[r2SCAN, initial state alone] Sr4Pt (space group Cmce), element: Pt: mean initial-state estimate of the Pt 4f7/2 binding energy = 70.62 eV, range of the initial-state estimates of Pt 4f7/2 over the sites = 0.00 eV